DFT results

Crystal; Symmetry; Functional; Distance to the next valence band [eV]
C4H4N2OS; P21/c; r2SCAN+rVV10; 0.00
CsSb4O6I; #191; r2SCAN+rVV10; 0.56
HfZr2Ni4Bi4; #121; r2SCAN; 0.00
Ba2SbI; #166; r2SCAN+rVV10; 0.00
C4H12FeN10S4; P-1; r2SCAN+rVV10; 0.06
CdGeN2; #122; r2SCAN; 0.22
ScAsS3; Pnma; r2SCAN+rVV10; 0.00
Ca3H5Cl; #63; r2SCAN; 1.11
Fr2ZrS3; Cmcm; r2SCAN+rVV10; 0.03
RbLi2VS4; Ama2; r2SCAN+rVV10; 0.50
CsCaSmCl6; #163; r2SCAN+rVV10; 0.00
BaSe3; P-421m; r2SCAN+rVV10; 0.00
Li2SrBe4O6; #130; r2SCAN; 0.00
C12H12HgI2N2; #2; r2SCAN+rVV10; 0.18
MgB12; #225; r2SCAN; 0.00
AgCdCl3; #12; r2SCAN+rVV10; 0.00